First-principles data

* PtTi (P4/nmm, no. 129): MN15-L density of states N(E) averaged over approximately E<sub>F</sub> ± 0.2 eV 1.023 states/eV per atom, mean Fermi velocity ⟨v<sub>F</sub>⟩ 3.342 10⁵ m/s
* CoFe<sub>3</sub>N<sub>4</sub> (P-43m, no. 215): PBEsol density of states N(E) averaged over approximately E<sub>F</sub> ± 0.2 eV 0.523 states/eV per atom
* Y3SnC (Pm-3m): LDA density of states N(E) averaged over approximately E<sub>F</sub> ± 0.2 eV 0.441 states/eV per atom
* S<sub>2</sub>Se<sub>4</sub>TaTi<sub>2</sub> (P3m1, no. 156), using the Ti<sub>2</sub>VS<sub>2</sub>Se<sub>4</sub> cell parameters: rev-vdW-DF2 density of states N(E) averaged over approximately E<sub>F</sub> ± 0.2 eV 0.420 states/eV per atom
* Cd<sub>6</sub>PtSr (P4/mmm, no. 123), using the SrPtIn<sub>6</sub> cell parameters: r²SCAN density of states N(E) averaged over approximately E<sub>F</sub> ± 0.2 eV 0.509 states/eV per atom
* La2Ir4GaSn3 (P-4m2): HSE06 density of states N(E) averaged over approximately E<sub>F</sub> ± 0.2 eV 0.555 states/eV per atom
* Ta6HfRu (I4/mmm): LDA density of states N(E) averaged over approximately E<sub>F</sub> ± 0.2 eV 0.976 states/eV per atom
* AuMg<sub>2</sub>Zr (I4/mmm, no. 139): r2SCAN-L density of states N(E) averaged over approximately E<sub>F</sub> ± 0.2 eV 0.410 states/eV per atom
* AsB<sub>4</sub>GaSb<sub>4</sub> (Cm, no. 8), (001) biaxial strain, ε = -3.6%: PBEsol density of states N(E) averaged over approximately E<sub>F</sub> ± 0.2 eV 0.115 states/eV per atom, strain energy 26.48 meV atom⁻¹, average in-plane stress (σ<sub>xx</sub> + σ<sub>yy</sub>)/2 (tensile > 0) -5.878 GPa
* A15 Nb3Si (Pm-3n), -2.25% biaxial strain in the (001) plane, other dimensions held: OFR2 density of states N(E) averaged over approximately E<sub>F</sub> ± 0.2 eV 1.204 states/eV per atom, strain energy 25.25 meV atom⁻¹, average in-plane stress (σ<sub>xx</sub> + σ<sub>yy</sub>)/2 (tensile > 0) -11.49 GPa
* Au<sub>3</sub>Ca<sub>2</sub>In<sub>2</sub>Pd (P3m1, no. 156): rev-vdW-DF2 density of states N(E) averaged over approximately E<sub>F</sub> ± 0.2 eV 0.479 states/eV per atom
* V3Cr5 (Cmmm): MGGAC density of states N(E) averaged over approximately E<sub>F</sub> ± 0.2 eV 0.583 states/eV per atom
* O<sub>2</sub>Sn<sub>2</sub>Ti<sub>5</sub>V (Amm2, no. 38): PBEsol density of states N(E) averaged over approximately E<sub>F</sub> ± 0.2 eV 0.692 states/eV per atom
* monoclinic cobalt monogermanide: optPBE-vdW density of states N(E) averaged over approximately E<sub>F</sub> ± 0.2 eV 0.575 states/eV per atom
* TaPCl (Cm), -2% biaxial strain in the (001) plane: LDA density of states N(E) averaged over approximately E<sub>F</sub> ± 0.2 eV 0.373 states/eV per atom
* V2Pt3 (Immm), at 6 GPa: r²SCAN density of states N(E) averaged over approximately E<sub>F</sub> ± 0.2 eV 0.774 states/eV per atom
* AgCuIn<sub>5</sub> (I4mm, no. 107): HSE06 density of states N(E) averaged over approximately E<sub>F</sub> ± 0.2 eV 0.377 states/eV per atom
* AgInSn (C2/m, no. 12), +2% axial strain in the [001] direction: WC density of states N(E) averaged over approximately E<sub>F</sub> ± 0.2 eV 0.469 states/eV per atom
* Y2AsSb (R-3m): PBEsol density of states N(E) averaged over approximately E<sub>F</sub> ± 0.2 eV 0.155 states/eV per atom, mean Fermi velocity ⟨v<sub>F</sub>⟩ 7.184 10⁵ m/s
* LaPdSi<sub>2</sub> (Cmcm, no. 63), (001) biaxial strain, ε = +0.75%: HSE06 (remark: doubtful: the k-mesh, or the interpolation on it, may be too coarse) density of states N(E) averaged over approximately E<sub>F</sub> ± 0.2 eV 0.345 states/eV per atom
* Al<sub>2</sub>Sc (P6/mmm, no. 191): r²SCAN density of states N(E) averaged over approximately E<sub>F</sub> ± 0.2 eV 0.364 states/eV per atom, mean Fermi velocity ⟨v<sub>F</sub>⟩ 5.850 10⁵ m/s
* Nb<sub>2</sub>Sn (P6<sub>3</sub>/mmc, no. 194): BEEF-vdW density of states N(E) averaged over approximately E<sub>F</sub> ± 0.2 eV 0.974 states/eV per atom
* Ba<sub>2</sub>InMg<sub>4</sub>Sn<sub>3</sub> (P-4m2, no. 115): r²SCAN density of states N(E) averaged over approximately E<sub>F</sub> ± 0.2 eV 0.314 states/eV per atom
* GeNiRuSi (P2<sub>1</sub>, no. 4): WC (remark: doubtful: the average over energy may be far from the value at the Fermi level itself, and can even change the other way) density of states N(E) averaged over approximately E<sub>F</sub> ± 0.2 eV 0.225 states/eV per atom